Simulation summary

cubic Mg₃FeO₄ (Pm-3m) / LDA (remark: not the ground state) / net spin moment 0.00 μB per atom
MnCu4In (F-43m) / r2SCAN+rVV10 / net spin moment 0.70 μB per atom
LaMnFeSi2 (I-4m2) / HSE03 / net spin moment 1.38 μB per atom
trigonal MgDyAlPb₂ (P3m1) / N12 / net spin moment 0.88 μB per atom